DFT results

| Crystal | Space group | Functional | Result |
|---|---|---|---|
| rhombohedral PuYNa2O6 | R3 | r2SCAN+U | number of electrons in occupied 2p states per O atom 4.7; mean energy of the filled oxygen 2p states measured from the valence band edge -1.70 eV |
| ordered Hf$_{2.5}$Zr$_{2.5}$Ga$_{3}$ | Amm2 | DFT (r2SCAN) | number of electrons in occupied 5d states per Hf atom 3.0; occupied Hf 5d band centre relative to E$_{F}$ -1.71 eV; number of electrons in occupied 4d states per Zr atom 2.9; occupied Zr 4d band centre relative to E$_{F}$ -1.29 eV; number of electrons in occupied 4s states per Ga atom 1.1; occupied Ga 4s band centre relative to E$_{F}$ -6.41 eV |
| ordered Rb$_{1.5}$K$_{0.5}$AgSb | Pm | r2SCAN+rVV10 | number of electrons in occupied 5s states per Sb atom 1.7; mean energy of the filled antimony 5s states measured from the valence band edge -8.09 eV; number of electrons in occupied 5p states per Sb atom 4.5; mean energy of the filled antimony 5p states measured from the valence band edge -0.84 eV |
| Ca$_{2}$Rb$_{3}$Cl$_{7}$ | I4/mmm | r2SCAN+rVV10 | number of electrons in occupied 4p states per Rb atom 6.0; mean energy of the filled rubidium 4p states measured from the valence band edge -8.66 eV; number of electrons in occupied 3p states per Cl atom 5.8; mean energy of the filled chlorine 3p states measured from the valence band edge -0.99 eV |